| Crystal | Space group | Case | Functional | Remark | ⁶¹Ni anisotropic hyperfine interaction constant b (A∥ = a + 2b) [MHz] |
|---|---|---|---|---|---|
| rutile TiO2 | P42/mnm | Ni on Ti's site, charge +2, spin 1, about Cs symmetry, nucleus: Ni with 6 O at 1.85 to 1.87 Å, part of the defect, 1.86 Å from the atom with the most spin | DFT-HSE06 | transition-metal guests' couplings missed their lab check; a lower, rearranged state exists; the ground state is unsure; the orbital term is left out, and may be large | -1.01 |
| hafnon (hafnium silicate) | - | nickel incorporated on the hafnium sublattice (NiHf), charge -1, spin 3/2, about Cs symmetry, nucleus: Ni with 6 O at 1.99 to 2.13 Å, part of the defect and with the most spin | r²SCAN on HSE06 geometries | transition-metal guests' couplings missed their lab check; the orbital term is left out, and may be large | 13.4 |
| rutile germania | P4₂/mnm, no. 136 | nickel incorporated on the germanium sublattice (NiGe), charge -2, spin 1, about D2h symmetry, nucleus: Ni with 6 O at 1.99 to 2.01 Å, part of the defect and with the most spin | DFT-HSE06 | transition-metal guests' couplings missed their lab check; the orbital term is left out, and may be large | -3.17 |